With r²SCAN, we obtain for the (11-20) face of trigonal InO3Si [P-31m] (7.1 Å film) a surface energy γ of 1.0 J/m².

With r²SCAN-L, we obtain for the (100) face of orthorhombic intermetallic YIrZn [Cmcm] (8.3 Å film) (remark: doubtful: it includes the strain energy of another functional's geometry) a surface energy γ of 1.4 J/m².

Calculations on the (0001) surface of Ta2Mo5 [R-3m] (19.3 Å film) with GGA-PBEsol yield a surface energy γ of 3.3 J/m².

With GGA-PBEsol, we obtain for the (100) face of monoclinic indium aluminum sulfide InAlS2 [C2] (5.0 Å film) a surface energy γ of 0.2 J/m².

Calculations on the (010) surface of LaCu2F6 [C2/m] (4.1 Å film) with HSE (remark: doubtful: it includes the strain energy of another functional's geometry) yield a surface energy γ of 0.3 J/m².

Calculations on the (100) face of tetragonal HgSSe2Zn2 [I-4m2] (8.0 Å film) with AM05 yield a surface energy γ of 0.3 J/m².

Calculations on the (010) surface of K2HgTe2 [C2/m] (7.0 Å film) with r²SCAN+D3(BJ)-ATM yield a surface energy γ of 0.2 J/m².

With MACE-MPA-0 (machine-learned potential), we obtain for the (100) face of monoclinic calcium yttrium silver sulfide CaYAgS3 [P2_1/m] (7.3 Å film) a surface energy γ of 0.8 J/m².

With GGA-PBEsol, we obtain for the (110) face of tetragonal intermetallic Ti3Ni2 [P4/mmm] (4.2 Å film) a surface energy γ of 1.9 J/m².

With PET-OMat-S (machine-learned potential), we obtain for the (010) face of orthorhombic rubidium tin chloride RbSnCl3 [Amm2] (7.6 Å film) (remark: doubtful: the cells may differ in a second way, such as a distortion that only some of them made, so their differences needn't come from the stated change) a surface energy γ of 0.0 J/m².

Calculations on the (110) face of tetragonal As4La5S [I4/mmm] (9.1 Å film) with TM (remark: doubtful: it includes the strain energy of another functional's geometry) yield a surface energy γ of 0.7 J/m².

Calculations on the (110) face of orthorhombic NiO4Te [Imma] (8.5 Å film) with HISS (remark: not the ground state; doubtful: it includes the strain energy of another functional's geometry) yield a surface energy γ of 1.5 J/m².

With optB88-vdW, we obtain for the (100) face of orthorhombic AgInSe2 (14.6 Å film) (remark: doubtful: it includes the strain energy of another functional's geometry) a surface energy γ of 0.4 J/m².

Calculations on the (11-20) face of trigonal titanium molybdenum gallium carbide TiMo3Ga2C2 [P3m1] (4.5 Å film) with r²SCAN+D3(BJ)-ATM (remark: doubtful: it includes the strain energy of another functional's geometry) yield a surface energy γ of 2.6 J/m².

With r²SCAN, we obtain for the (101) surface of La5Zn4Al [P4/mmm] (10.9 Å film) a surface energy γ of 1.1 J/m².

Calculations on the (100) face of tetragonal intermetallic TiTa8 [I4/mmm] (14.7 Å film) with HSE (remark: doubtful: it includes the strain energy of another functional's geometry) yield a surface energy γ of 2.6 J/m².